the Au2GeBi2 (001) surface [P-1, #2] (film 9.0 angstroms in thickness) was studied in DFT (PBEsol), where its γ_surf equals 0.6 J m-2.
The (010) facet of pucherite (bismuth orthovanadate) (film 17.8 angstroms in thickness) was studied in HSE06 hybrid DFT, where its γ_surf equals 0.2 J m-2.
the Ru3PtNi2 (100) surface [Pmma, #51] (film 5.6 angstroms in thickness) was studied in HSEsol (remark: doubtful: it includes the strain energy of another functional's geometry), where its γ_surf equals 3.0 J m-2.
Within PET-OMAD-S (machine-learned potential), the (100) surface of Al3AsSb2 [I-4m2] (8.5 Å film) is found to have a γ_surf of 0.6 J m-2.
Within MACE-MPA-0 (machine-learned potential), the Ba6CaMg (100) surface [I4/mmm, #139] (film 9.5 angstroms in thickness) is found to have a γ_surf of 0.3 J m-2.
Within HSEsol+SOC, the YPdNiIn (110) surface [F-43m, #216] (film 7.0 angstroms in thickness) (remark: doubtful: it includes the strain energy of another functional's geometry) is found to have a γ_surf of 1.2 J m-2.
the LiSrP (11-20) surface [P-6m2, #187] (film 8.5 angstroms in thickness) was studied in DFT-LDA (remark: doubtful: it includes the strain energy of another functional's geometry), where its γ_surf equals 0.9 J m-2.
the Ta2Ru5As (100) surface [Pbam, #55] (film 5.4 angstroms in thickness) was studied in DFT (PBEsol), where its γ_surf equals 2.9 J m-2.